First-principles data

r2SCAN predicts that FeCoPt in P63/mmc, hexagonal has a magnetic moment of 1.7 μB/atom.

r2SCAN predicts that Ba5Ga6 in Cmmm, orthorhombic has a magnetic moment of 0.0 μB/atom.